First-principles data

When tetragonal CdZnGe2Bi4 (I-4) is calculated with optB88-vdW, the lowest ω_opt(Γ) (< 0 if imaginary) is 25.15 cm^-1.
We ran r²SCAN+rVV10 on orthorhombic BaCa2O3 (Immm) and found that its calculated smallest valence-to-conduction band gap at the same k-point is 2.821 eV.
We ran PET-OMat-S (machine-learned potential) on trigonal Li3CeBi2 (P-3m1) (remark: without LO-TO splitting) and found that its highest phonon wavenumber at q = 0 (without LO–TO splitting) is 345 cm^-1.
We ran PET-OMAD-S (machine-learned potential) on tetragonal RhAgCu4 (P4/mmm) and found that its Hill shear modulus is 43.71 GPa, its VRH-averaged elastic modulus E is 120.2 GPa, its C11 is 215.0 GPa, its C12 is 117.4 GPa, its C13 is 153.2 GPa and its C33 is 165.6 GPa.